Computed values

Q: What does DFT (r2SCAN) give for the (010) surface of Hf2S3 (space group C2/m)?
A: The WF is 3.95 eV.

Q: What does r2SCAN+U+rVV10 give for the (001) surface of NdFeO3 (space group Pnma)?
A: The γ_surf is 1.66 J m⁻².

Task: estimate the DFT (r2SCAN) result for monoclinic ReSc3O (space group C2/m, no. 12).
Answer: volumetric mass density 6.91 g/cc, E_compound − E_competing phases 21 meV atom⁻¹, E_coh per atom 5.87 eV/atom and total density of states (TDOS) at E_F 0.54 per eV per atom

Q: What does r2SCAN+U give for the (103) surface plane of tetragonal TiMn2O4 (space group P4_322, no. 95) (remark: may be polar)?
A: The γ_surf is 1.23 J m⁻².

Q: What does DFT (r2SCAN) give for the (10-1) surface plane of monoclinic Pd2NbTe3 (space group P2_1/m, no. 11) (remark: on (10−1), next to Te)?
A: The r2SCAN H2S* dissociation barrier is 1.77 eV, the ΔE‡_diss from H2S(g) (r²SCAN) is 1.68 eV, the r2SCAN dissociative adsorption energy of H2S (adjacent fragments) is 1.57 eV and the r2SCAN TS energy for H2S dissociation relative to the gas-phase molecule and clean surface is 1.678 eV.

Task: estimate the hybrid DFT (HSE06) result for orthorhombic ZnYRbS3 (space group Cmcm, no. 63).
Answer: theoretical direct gap E_g^dir 3.75 eV

Q: What does DFT (r2SCAN) give for tetragonal NbHf5Si4 (space group P4/m, no. 83)?
A: The ΔH_f is -0.85 eV/atom.

Task: estimate the DFT (r2SCAN) result for monoclinic PdOsSb6 (space group C2/m, no. 12).
Answer: volumetric mass density 8.26 g/cc, E_compound − E_competing phases -54 meV atom⁻¹, E_coh per atom 3.64 eV/atom and total density of states (TDOS) at E_F 0.01 per eV per atom

Q: What does r2SCAN+rVV10 give for monoclinic Pb3Na2I8 (space group C2/m, no. 12)?
A: The average volume per atom is 40.9 Å3/atom.

Task: estimate the hybrid DFT (HSE06) result for Ba3Ti2O7 (space group Fmm2).
Answer: theoretical bandgap energy 4.00 eV

Q: What does band alignment in G0W0 (on r2SCAN's bands) give for the (01-12) surface plane of rhombohedral SrBa2TeO6 (space group R-3, no. 148) (remark: from the mean of two faces 0.7 eV apart; about 1.3 eV less on a face of like energy)?
A: The ionisation potential of the most stable crystal face from one-shot GW is 6.26 eV and the depth of the G0W0 quasiparticle conduction band edge below the vacuum level is 0.11 eV.

Task: estimate the DFT (r2SCAN) result for the (321) surface plane of cubic IrCoV6 (space group Pm-3, no. 200).
Answer: WF 4.09 eV